Simulation summary

When cubic AgSc2Mg in Fm-3m, cubic is calculated with AM05, the calculated E_gap is 0.0 eV.

We ran HSE12 on RhPd in P-6m2 (on the lattice of PtPd) and found that its magnetic moment is 1.0 μB per atom.

When Ag3AuS2 in R32 is calculated with PET-OMat-S (machine-learned potential), the B0 is 33 GPa.

We ran DFT-PBEsol on tetragonal CuAg4Si in P4/mmm, tetragonal and found that its lowest zone-centre optic mode frequency (negative when imaginary) is 60.44 cm^-1, its phonon resistivity ρph perpendicular to c at T = 300 K is 9.328 micro-ohm cm, its phonon-limited resistivity along the c axis at 300 K is 10.35 micro-ohm cm, its electron-phonon coupling constant λ is 0.370 and its electron mean free path at 300 K is 11.66 nm.